Computed values

## Sc$_3$InN [P4/mmm], under -0.5% of biaxial strain in the (001) plane
PBE results
DOS within ~0.4 eV of E$_F$: 0.459 states/eV per atom

## WGeSi [Amm2], substitutional bismuth on the germanium site (next to 5 Ge and 5 W), 1 in 8
PW91 results
DOS within ~0.4 eV of E$_F$: 0.235 states/eV per atom

## Mg3Sb2P4 [P-43m]
PBEsol results
DOS within ~0.4 eV of E$_F$: 0.249 states/eV per atom

## W$_2$MoN$_3$ [P$\bar{6}$m2], neutral nitrogen vacancy (next to 3 Mo and 3 W), 24-atom cell
r2SCAN+rVV10 results
DOS within ~0.4 eV of E$_F$: 0.441 states/eV per atom

## Nb3CN2 [Amm2]
r2SCAN+SOC results
remark: doubtful: the average over energy may be far from the value at the Fermi level itself, and can even change the other way
DOS within ~0.4 eV of E$_F$: 0.398 states/eV per atom

## ZrTi$_2$C [P6$_3$/mmc]
PBEsol results
DOS within ~0.4 eV of E$_F$: 0.823 states/eV per atom

## ordered W$_{0.5}$Mo$_{0.5}$Si$_2$ [Fddd]
r2SCAN results
DOS within ~0.4 eV of E$_F$: 0.098 states/eV per atom

## HfMoN2 [P-6m2]
PBE results
DOS within ~0.4 eV of E$_F$: 0.571 states/eV per atom

## VWS2Se2 [P-6m2]
LDA results
remark: doubtful: the average over energy may be far from the value at the Fermi level itself, and can even change the other way
DOS within ~0.4 eV of E$_F$: 0.465 states/eV per atom

## Hf$_5$Ga$_3$ [P6$_3$/mcm], substitutional niobium on the hafnium site (15-fold site), 5% Nb
LDA results
DOS within ~0.4 eV of E$_F$: 0.720 states/eV per atom

## body-centered tetragonal indium
PBE results
DOS within ~0.4 eV of E$_F$: 0.478 states/eV per atom

## TiNbGe$_2$ [Cmmm], substitutional tantalum on the titanium site, 25% Ta
AM05 results
DOS within ~0.4 eV of E$_F$: 0.537 states/eV per atom